Computed values

| compound | space group | case | functional | remark | result |
|---|---|---|---|---|---|
| Mg3Hf2TiIr3Al3 | No. 44 | +1.5% (001) biaxial strain | r2SCAN | - | unit cell dimension a 4.544 Å; b-axis lattice constant 13.62 Å; unit cell dimension c 6.228 Å; calculated density 9.780 g/cc; average nearest-neighbor distance ⟨d_NN⟩ 2.708 Å; minimum distance from Al to its nearest neighbors 2.720 Å |
| InAlSe3 | No. 9 | - | PET-MAD-S 1.6 (machine-learned potential) | - | Hill-averaged shear modulus G_H 17.66 GPa; VRH Young's modulus 43.63 GPa; ν (Hill average) 0.235; polycrystalline longitudinal elastic wave velocity v_l 3.353 km s⁻¹; transverse sound velocity v_t of the polycrystalline aggregate 1.972 km s⁻¹; Debye temperature Θ_D from the average sound velocity 215.1 K |
| Pt5AlGe | No. 123 | - | PET-OMat-S (machine-learned potential) | without LO-TO splitting | highest phonon wavenumber at q = 0 (without LO–TO splitting) 238 1/cm |
| PbGe3 | No. 122 | - | PET-OMAD-S (machine-learned potential) | - | Hill-averaged shear modulus G_H 23.30 GPa; VRH Young's modulus 60.29 GPa; C11 71.38 GPa; C12 36.87 GPa; C13 38.35 GPa; C33 69.36 GPa |